r2SCAN run on Ba₃Sr₄Ge₁₃ (P2₁/m) finished: magnetic moment = 0.00 μB per atom
r2SCAN run on Ni₆RhZn₃Ga₂ (P1), (001) face (remark: on the NiRhZn2 side of (001), next to Rh) finished: dissociative adsorption barrier of gas-phase CH₄ (r2SCAN) = 0.55 eV, ΔE‡_diss(CH₄*, r²SCAN) = 0.63 eV, r2SCAN transition-state energy for CH₄ dissociation = 0.55 eV
the study of adsorption in HSE06+D4 (starting from r2SCAN's structures) run on Ti5Mo2Zn2C6 (R-3m), (0001) surface finished: hydrogen adsorption energy E_ads at the HSE06-D4 level = -0.43 eV
r2SCAN+rVV10 run on NaCdAlF6 (P6322) finished: D_calc = 4.12 g cm⁻³, E_hull (compound itself excluded from the hull) = 50 meV atom⁻¹, cohesive energy = 4.51 eV per atom
r2SCAN run on Ni5Ga2Al (Cmmm), interstitial C finished: single-atom carbon binding energy in the host = -1.57 eV, excess volume of the cell with one added C atom over the pristine cell = 8.7 Å^3, change in total cell magnetisation on addition of one carbon atom = 0.00 μB
r2SCAN+rVV10 run on Tl₂TiO₃ (Pnma), (302) face finished: E_surf = 0.45 J/m²
r2SCAN+rVV10 run on Li3BiO4 (P42/mnm) finished: elastic shear modulus = 63 GPa, Young's modulus = 155 GPa
r2SCANh run on TiGe₅₃ (F4̄3m) finished: calculated band gap = 0.98 eV
r2SCAN run on Ag₂In₂SF₆ (Fd3̄m) finished: D_calc = 5.52 g cm⁻³, E_hull (compound itself excluded from the hull) = 56 meV atom⁻¹, cohesive energy = 3.70 eV per atom
PBEsol run on Zr₂O₃ (zirconium sesquioxide) (P4̄m2) finished: E_f = -3.23 eV per atom
r2SCAN run on BaLaInTiO₆ (R3) finished: magnetic moment = 0.00 μB per atom
PBEsol run on HfNb₃O₆ (R3̄) finished: D_calc = 6.68 g cm⁻³, E_hull (compound itself excluded from the hull) = -6 meV atom⁻¹
r2SCAN run on Ge5As4 (C2/m) finished: E_f = -0.04 eV per atom
r2SCAN run on MgRuAl₂ (Fm3̄m), (100) face finished: E_surf = 0.88 J/m²
r2SCAN run on ordered Zr₀.₂₅Ti₀.₇₅O₂ (P2/c) finished: volume per atom = 10.5 Å3/atom
r2SCAN run on LaCoSi (P213), (111) surface, no spin finished: E_surf = 1.46 J/m²
r2SCAN run on Ni2GaAl (Fm-3m) finished: elastic shear modulus = 67 GPa, Young's modulus = 178 GPa
r2SCAN+rVV10 run on Bi₇Mg₅Te₁₆ (R3m) finished: magnetic moment = 0.00 μB per atom
r2SCAN+rVV10 run on Bi₂Nb₄O₁₃ (Cmc2₁) finished: E_f = -2.53 eV per atom
r2SCAN run on Rb₃Bi₂(PO₄)₃ (Ia3̄d) finished: elastic shear modulus = 39 GPa, Young's modulus = 101 GPa
r2SCAN run on Y₂CuPO₂ (P6₃/mmc) finished: elastic shear modulus = 69 GPa, Young's modulus = 176 GPa
r2SCAN run on Ti₈C₄H (R3̄m) finished: D_calc = 4.47 g cm⁻³, cohesive energy = 6.16 eV per atom, N(EF) = 0.38 per eV per atom
r2SCAN run on RbNi₁₂CuZn₉Sb₂ (P4mm) finished: magnetic moment = 0.00 μB per atom
r2SCAN run on FeAsO₄ (ferric arsenate) (C222₁) finished: D_calc = 3.33 g cm⁻³, cohesive energy = 4.58 eV per atom [experiment: FeAsO4 (monoclinic, P21/c): density 4.32 g/cm³ (single crystal, specific gravity)]